Calculated properties

Ba2F6OTi in #9, +3% strain along [010], no Poisson relaxation; PBEsol; strain energy per atom: 3.567 meV per atom; uniaxial tensile stress (negative in compression): 2.483 GPa
AlBIn2N4 in #82, (001) plane strained biaxially by +1%; r2SCAN; strain energy per atom: 1.738 meV per atom; mean biaxial stress (tension positive): 2.460 GPa
ScInN2 in P4/mmm, -1% uniaxial strain along [001]; LDA; strain energy per atom: 1.078 meV per atom; uniaxial tensile stress (negative in compression): -2.784 GPa
zinc-blende InAs in F-43m, -1.6% biaxial strain in the (001) plane; GFN1-xTB (tight binding); strain energy per atom: 1.980 meV per atom; mean biaxial stress (tension positive): -0.725 GPa